First-principles data

vdW-DF3-opt1 gives a (110)-oriented Ir₂TaMg surface [P4/mmm, No. 123] (4.2 Å thick) a density of states within about 0.2 eV of the Fermi level of 0.665 states/eV per atom.
PBEsol gives a (110)-oriented CsCl-type HgCa surface (7.9 Å thick) a density of states within about 0.2 eV of the Fermi level of 0.728 states/eV per atom.
HSE06 predicts that Al₃Pt₂Ru₂Ti [P4mm, No. 99] has a density of states within about 0.2 eV of the Fermi level of 0.215 states/eV per atom.
LDA predicts that a (001)-oriented Co₂Sc₅ surface [C2/c, No. 15] (9.5 Å thick) has a density of states within about 0.2 eV of the Fermi level of 1.067 states/eV per atom.
LDA predicts that the (11-20) surface of In5As2Sb3 [R-3m] (8.2 Å film) (remark: doubtful) has a density of states within about 0.2 eV of the Fermi level of 0.427 states/eV per atom.
r²SCAN predicts that a (110)-oriented Mo₅WNb₄ surface [P4/mmm, No. 123] (4.5 Å thick) (remark: doubtful) has a density of states within about 0.2 eV of the Fermi level of 1.409 states/eV per atom.
HSE06 predicts that a (110)-oriented PdAsO₄ surface [I4₁md, No. 109] (4.6 Å thick) has a density of states within about 0.2 eV of the Fermi level of 0.335 states/eV per atom.
TASK gives GaAu₅Sr [I4̄m2, No. 119] a density of states within about 0.2 eV of the Fermi level of 0.258 states/eV per atom.
PBEsol predicts that a (101̄1)-oriented Cu₃Ag₂ surface [R3̄m, No. 166] (7.0 Å thick) (remark: doubtful) has a density of states within about 0.2 eV of the Fermi level of 0.309 states/eV per atom.
LDA predicts that a (110) slab of AuMgBa₂ (slab thickness of about 8 Å, surface indexed in the ordered cell) has a density of states within about 0.2 eV of the Fermi level of 1.111 states/eV per atom.
mBEEF predicts that a (101̄1)-oriented Nb₃N₂ surface [R3̄c, No. 167] (8.7 Å thick) has a density of states within about 0.2 eV of the Fermi level of 0.418 states/eV per atom.
HSE12s gives a (101̄0)-oriented In₂Ti₆N surface [P3̄m1, No. 164] (5.1 Å thick) a density of states within about 0.2 eV of the Fermi level of 0.930 states/eV per atom.